Calculated properties

With rev-vdW-DF2, we obtain for CHCHCCHO* on Rh(100) a sum of net atomic Bader charges over the adsorbate of -0.76 e, a work function shift on adsorption at 1 adsorbate per 1.16 nm² of -0.46 eV and a wavenumber of the stiffest harmonic adsorbate mode of 2992 cm^-1. Calculations on MoO₂I₂ adsorbed on Mo(110) already carrying 5.3 I adatoms per square nanometre (lateral cell area: 1.12 nm²) with rev-vdW-DF2 (remark: the layer rearranges into a higher form than its reference, and a lower one may exist) yield a shortest Mo(adsorbate)–Mo(surface) bond length of 2.46 Å, a d_min(I–Mo), adsorbate I to surface Mo of 2.90 Å, a d_min(O–Mo), adsorbate O to surface Mo of 2.02 Å, a max. Mo-I bond length (adsorbate) of 2.79 Å and a max. Mo-O bond length (adsorbate) of 2.21 Å. With r2SCAN, we obtain for 1L CuInP₂Se₆ (CuInP₂S₆ prototype) (at +4% biaxial strain, in a form with the mobile ion in the middle plane, moved towards the other metal, on the polar form's lattice) (remark: not checked against measurements) a relative energy (polar phase taken as zero) of 147.25 meV per 10-atom cell. With RPBE//rev-vdW-DF2, we obtain for the reaction 3 Ni(s) + O3(g) → 3 NiO(s) (remark: not checked against measurements) a ΔE_rxn (electronic) of -4.60 eV, a ΔG_rxn (200 °C, each gas at 1 bar) of -3.66 eV, a ΔG_rxn (300 °C, each gas at 1 bar) of -3.48 eV and a ΔG_rxn (400 °C, each gas at 1 bar) of -3.29 eV. With r²SCAN+rVV10, we obtain for the band of the Hf-N stretch of N bonded to two C and Hf (one mode per cell) at the reacting site before the step N-Hf(NH2)(NEtMe)2* + NH3 → N-Hf(NH2)2(NEtMe)* + HNEtMe (earlier: Hf(NEtMe)4 binds at N-H and loses NEtMe as HNEtMe, then NH3 replaces the grafted group's NEtMe with NH2, releasing HNEtMe) on β-Si₃N₄(0001) surface terminated with 6.0 NH₂ and 6.0 NH per nm² (A_cell = 1.5 nm²) (remark: such values missed their lab check in r2SCAN+rVV10; less sure, as it couples to atoms that were held) a wave number (harmonic) of 515 cm^-1 and an ω_harm (D in place of H) of 459 cm^-1. Calculations on an In atom (bonded to 5 O and 1 H; to 6 O without the defect; 2.20 Å from the defect) at an O vacancy holding one H (charge +1; as H on metal; the missing O was bonded to 1 In, 1 Ga and 1 Zn; nearest metals Ga at 1.8 Å, Zn at 2.0 Å, In at 2.2 Å, In at 3.3 Å and In at 3.7 Å) in a-In–Ga–Zn–O with cation ratio In:Ga:Zn = 10:1:1 with r2SCAN (remark: such values missed their lab check, which had only other elements; a learned potential made the glass; the structure isn't a minimum in HSE06) yield a QCC C_Q for In-115 of 210 MHz and a η (EFG) of 0.81. With r2SCAN, we obtain for W substituting for Sc at the Σ3 (112)[1-10] symmetric tilt grain boundary in L1_2 Al₃Sc (1.64 nm² per solute atom) (remark: not checked against measurements; the host has moments that may be an artifact; the cut leaves faces that lie above the crystal's plain ones) a Δ(2γ_int) per solute atom in the Rice-Wang model, solute at its most stable site on either fracture surface (negative = embrittling) of -0.31 eV, a ΔW_sep (solute at its lowest-energy fracture-surface site) of -0.03 J m-2 and a solute segregation energy to the free surface of Al₃Sc, substitutional bulk reference, most favourable site on either fracture surface (negative favours segregation) of -1.54 eV. Calculations on a vacancy–Al defect pair (VMg–AlMg) in rock-salt MgO (charge 0, spin 1/2, about Cs symmetry, nucleus: O with 5 Mg at 2.14 to 2.22 Å, with the most spin) with DD-PBE0 on HSE06 geometries (remark: HSE06, which gave the structure, may spread the hole too far; its structure isn't quite that of the measured centre) yield an a_iso(¹⁷O) of -53.4 MHz, a ¹⁷O dipolar hyperfine coupling T (A∥ = a_iso + 2T) of -125 MHz, a quadrupolar coupling constant χ of oxygen-17 of -15.9 MHz and a net unpaired spin inside the atomic Voronoi polyhedron of 0.849 electrons. Calculations on a N–N defect pair (NO–NO) in cubic In₂O₃ (C2 geometry, q = +2) with PBEsol at r²SCAN's lattice yield a N–N bond length at the defect of 1.290 Å. With PBEsol ΔSCF on r²SCAN geometries, we obtain for a Zr–Y defect pair (ZrAl–YAl) in w-AlN (charge +1, atom: N with 2 Al at 1.87 to 1.88 Å, 1 Zr at 2.03 Å and 1 Y at 2.19 Å, 2.0 Å from the defect) (remark: such values missed their lab check) a binding-energy shift of the N 1s photoemission peak from its position in the defect-free material of 0.27 eV. With r²SCAN on HSE06 geometries, we obtain for a vanadium atom occupying a Si lattice site paired with antisite Si on the C sublattice in 4H-SiC (P6₃mc, #186) (4H polytype, charge -1, spin 1, on the quasi-cubic site of C and the quasi-cubic site of Si, about C3v symmetry, nucleus: Si with 3 Si at 2.17 to 2.18 Å and 1 V at 2.28 Å, part of the defect, 2.28 Å from the atom with the most spin) a net unpaired spin inside the atomic Voronoi polyhedron of 0.013 electrons. With LAK on r²SCAN geometries, we obtain for an H atom (neighbours In at 1.90 Å (which has 5 O); nearest O at 2.28 and 2.56 Å; H at 1.264 Å) at two interstitial H from a split H2 (charge 0; as one H on metal and a hydroxyl; the metals nearest to either H are In at 1.9 Å, Zn at 2.4 Å, Zn at 2.4 Å, Zn at 2.5 Å and Zn at 2.5 Å) in a-In–Ga–Zn–O with cation ratio In:Ga:Zn = 2:1:2 (remark: such values missed their lab check, which had only other elements; a learned potential made the glass) a ²H C_Q of 0.037 MHz and a η (EFG) of 0.73. With LAK on r²SCAN geometries, we obtain for a Ga atom (bonded to 5 O; to 4 O without the defect; 2.58 Å from the defect) at an O vacancy holding one H (charge -1; as H on metal; the missing O was bonded to 2 In and 2 Ga; nearest metals In at 1.6 Å, In at 2.0 Å, Ga at 2.2 Å, Ga at 3.0 Å and Ga at 3.3 Å) in a-InGaO (In:Ga = 2:1) (remark: such values missed their lab check; a learned potential made the glass; it may ionize in a larger cell; metals trap two of the electrons, and in HSE06 such forms are almost never as stable as charge +1; includes a lasting rearrangement of the glass) a NQCC C_Q for Ga-71 of 29.0 MHz. With LDA, we obtain for a (110)-oriented rock-salt MgO/ZnO superlattice (2 and 2 cation planes in turn, stress-free, space group Pmmn, pseudocubic axes a ≤ b) (remark: the same calculation in r2SCAN+rVV10 missed its lab check) a soft-mode frequency along the a axis of 165 cm^-1, a soft-mode frequency along the b axis of 165 cm^-1, a soft-mode frequency along the c axis of 214 cm^-1, a soft-mode fraction of the ionic dielectric tensor component ε_ion,aa of 0.25, a relative contribution of the soft mode to the lattice dielectric constant along b of 0.25 and a fractional soft-mode contribution to ε_ion along c of 0.22. Calculations on the reaction SiClCH3* → SiCH3* + Cl* on Si/Ti-terminated Ti5Si3(0001) with RPBE//rev-vdW-DF2 (remark: the program warned about an electronic state; the barrier may be too low, as DFT didn't follow the whole path; the saddle is mainly another motion than the bond's breaking) yield a reaction barrier measured from the adsorbed reactant of 0.08 eV. Calculations on an O atom (bonded to 3 In and 1 Zn at 2.10 to 2.20 Å) in a-InZnO (In:Zn = 2:1) (sample 3, generated by quenching, no defect introduced) with r2SCAN (remark: such values missed their lab check; a learned potential made the glass) yield a ¹⁷O quadrupolar coupling constant C_Q of -2.63 MHz and a η (EFG) of 0.56. With r²SCAN+rVV10, we obtain for a gain peak (mostly the antisymmetric deformation of CH3 bonded to Si; the lower in wavenumber of 2 such) in the infrared difference spectrum (after less before, reacting groups only, field normal to the surface, 20 cm-1 line width) of the step O-H* + SiMe3(NMe2) → O-SiMe3* + HNMe2 on (101) surface of α-cristobalite SiO₂ with 4.9 Q³ silanols/nm² (A_cell = 1.6 nm²) (remark: not checked against measurements; the product may have lower forms) a ΔIIR gained per cell (equal-height single line) of 2.4 km/mol. With LC-ωPBE-D3(BJ)/SMD//B3LYP-D4, we obtain for Si–O scission in Si(OH)₃-OH by H₃PO₄(aq) (with 6 extra explicit water molecules and 1 M etchant, via an associative route) (remark: this method missed its lab check) a relative Gibbs energy of the pre-reactive complex (25 °C, separated reactants as zero) of 25.9 kJ/mol, a first transition-state free energy referenced to the reactants at infinite separation (silicon–oxygen bond formation, 25 °C) of 65.4 kJ/mol, a free-energy difference at 25 °C (first intermediate, an adduct, minus separated reactants) of 55.4 kJ/mol, a G_rel of the 2nd TS (H transfer, 25 °C, reference: reactants at infinite separation) of 61.8 kJ/mol, a Gibbs free energy of the second intermediate (adduct) relative to the separated reactants at 25 °C of 53.3 kJ/mol and a G(TS3, Si-O breaking) − ΣG(isolated reactants) at 25 °C of 65.6 kJ/mol. With G0W0@ωB97X-D3(BJ)//ωB97X-D3(BJ), we obtain for gaseous Mo(CO)5(thf) (name: pentacarbonyl(tetrahydrofuran)molybdenum) (remark: not checked against measurements) a binding energy of the occupied level numbered 25 from the HOMO, degenerate sets counted once of 25.9 eV, a binding energy of the occupied level numbered 26 from the HOMO, degenerate sets counted once of 32.9 eV, a binding energy of the occupied level numbered 27 from the HOMO, degenerate sets counted once of 33.1 eV and a binding energy of the occupied level numbered 28 from the HOMO, degenerate sets counted once of 34.2 eV. With transition-state theory on RPBE with PBEsol's prefactor, we obtain for a lone Al adatom on stepped Ru(0001) at the B step (triangular microfacet) (remark: the same calculation in r2SCAN+rVV10 missed its lab check on barriers) an on-terrace surface-diffusion hopping rate per path at 25 °C of 2.6e+09 s⁻¹, an on-terrace surface-diffusion hopping rate per path at 100 °C of 1.1e+10 s⁻¹, an on-terrace surface-diffusion hopping rate per path at 250 °C of 5.9e+10 s⁻¹ and an on-terrace surface-diffusion hopping rate per path at 400 °C of 1.5e+11 s⁻¹. With r²SCAN-D4//ωB97X-D3(BJ), we obtain for the gas-phase ligand exchange ScCl3 + Si(CH3)3(N(CH3)2) → Sc(N(CH3)2)Cl2 + SiCl(CH3)3 (remark: not checked against measurements) an enthalpy change from reactants to products at 298 K of 19.3 kJ/mol. With rev-vdW-DF2 on r²SCAN+rVV10 geometries, we obtain for the reaction Si-O + H2 → Si-H + H-O of one molecule with one Si-O bond in borosilicate glass (BSG) with 4 B atoms per 15 Si atoms (Si₃₀B₈O₇₂ cell) (site selected as typical, Si–O distance 1.63 Å, first shell of 4 O for the attacked Si and 2 Si for the leaving O, Si–O–Si = 124°) (remark: the same calculation in r2SCAN+rVV10 missed its lab check on reaction energies; the glass is a bond-switching model) an overall reaction energy from the free gas molecule and guest-free glass to the product (negative if downhill) of 1.33 eV. With TASK on r²SCAN+rVV10 geometries, we obtain for an orthorhombic (Pca2_1) HfO₂(001) ferroelectric capacitor with Zr-terminated ZrB₂(0001) electrodes at zero bias (single-domain film of 8 cation layers, sharp interfaces, ZrB₂ (AlB₂ structure) strained to the film lattice, P relative to cubic fluorite) (remark: the same calculation in r2SCAN+rVV10 missed its lab check; includes any change in the interface's bonding) a ferroelectric modulation of the electron barrier height (polarisation away from minus towards the electrode) of 0.67 eV. Calculations on the reaction 5/3 AlH3(N(CH3)3)(g) + WCl5(g) → W(s) + 5/3 AlCl3(g) + 5/3 N(CH3)3(g) + 5/2 H2(g) with CCSD(T) with measured sublimation enthalpies yield a ΔHr at 298 K of -5.17 eV. With PBEsol on r²SCAN geometries, we obtain for a Li atom occupying a Ru lattice site (LiRu) in cubic RuSi (Pm-3m, #221) (chemical potentials bounded by the elemental phases or spontaneous vacancy formation, competing compounds not considered) (remark: not checked against measurements) a heat of solution of bulk lithium at the Ru-rich limit of 1.18 eV and a heat of solution of bulk lithium at the Si-rich limit of 0.26 eV. Calculations on the first transition state in the aqueous cleavage of the Si-Si bond of SiH(OH)-Si on an edge of a ten-atom cage cut from silicon and capped with H, as on a (100) face (a cluster model of silicon) by NH2O⁻ (3 further explicit waters, etchant at 1 mol/L, associative path; at this point: Si-O forms and H transfer) with ωB97M-V/SMD//B3LYP-D4 yield a Si(central)–Si(leaving) Wiberg index of 0.94, an IAO charge on the central Si atom of 0.78 e, a leaving-silicon IAO charge of 0.00 e and a Wiberg bond order of the Si–O bond being formed of 0.13. With r2SCAN, we obtain for an In atom (bonded to 6 O at 2.09 to 2.30 Å) in a-In–Ga–Zn–O with cation ratio In:Ga:Zn = 5:1:6 (sample 7, generated by quenching, no defect introduced) (remark: such values missed their lab check, which had only other elements; a learned potential made the glass) a QCC C_Q for In-115 of -167 MHz and a η (EFG) of 0.48. Calculations on gaseous BF(OH)2 (name: fluorodihydroxyborane) with binary-encounter-Bethe (BEB) theory on Hartree-Fock orbitals with an ωB97M-V threshold (remark: this method missed its lab check) yield a maximum total electron-impact ionization cross section of 5.66 Å². With r2SCAN, we obtain for a Zn atom (bonded to 4 O; 2.34 Å from the defect) at interstitial H (charge -1; as a hydroxyl; nearest metals In at 2.3 Å, Zn at 2.3 Å, Zn at 2.6 Å, In at 2.7 Å and In at 2.8 Å) in a-In–Ga–Zn–O with cation ratio In:Ga:Zn = 3:1:1 (remark: such values missed their lab check; a learned potential made the glass; it may ionize in a larger cell; metals trap two of the electrons, and in HSE06 such forms are almost never as stable as charge +1) a ⁶⁷Zn quadrupole coupling C_Q (eQV_zz/h) of -14.9 MHz and a η (EFG) of 0.72. With HSE06 on r²SCAN geometries, we obtain for an O atom (bonded to 3 Ga; 2.41 Å from the defect) at an O vacancy holding two H (charge 0; as two H on metals; the missing O was bonded to 3 Ga; nearest metals Ga at 1.9 Å, Ga at 2.3 Å, Ga at 2.4 Å, Ga at 2.9 Å and Ga at 3.0 Å) in a-InGaO (In:Ga = 1:2) (remark: such values missed their lab check; a learned potential made the glass) a ¹⁷O quadrupolar coupling constant C_Q of 6.03 MHz. With r²SCAN molecular dynamics, we obtain for a recoiling W atom in WSe2 (2H polytype, bonded to 6 Se, 150-atom cell at 0 K, at r2SCAN+rVV10's lattice, kicked along [-1 0.5 0.5 0.29], 24° from pointing at a bonded neighbour, on a line that passes 1.0 Å from the Se atom 2.3 Å ahead, one trajectory after a recoil of 35.7 eV) an elapsed time t at peak PE of 195.3 fs, a distance of the primary knock-on atom (PKA) from its initial position when the potential energy is highest of 4.43 Å, a minimum Se–Se pair separation r_min attained in the simulation box of 1.93 Å, a minimum Se–W distance reached in the cell of 1.81 Å and a minimum W–W pair separation r_min attained in the simulation box of 2.14 Å. Calculations on a Mn atom occupying a Ga lattice site (MnGa) in zinc-blende GaAs (charge -1, spin 5/2, about Td symmetry, nucleus: As with 3 Ga at 2.42 Å and 1 Mn at 2.51 Å, 2.51 Å from the atom with the most spin, mean of 4 alike) with r²SCAN on HSE06 geometries (remark: the isotropic part lacks core polarization; in a test radical the isotropic part was over 25% off the all-electron value) yield a ⁷⁵As isotropic hfcc of 7.54 MHz and an axial hyperfine interaction parameter b for ⁷⁵As (where A∥ = a + 2b) of -0.61 MHz.